compound  system  method  mean atomic charge of Zr from Bader analysis [e]  mean atomic charge of O from Bader analysis [e]
ZrO2 in the antipolar orthorhombic phase, space group Pbca (No. 61)  clamped to the polar phase's (001) plane at -1% biaxial strain, in its own lowest orientation  r2SCAN+rVV10  2.69  -1.34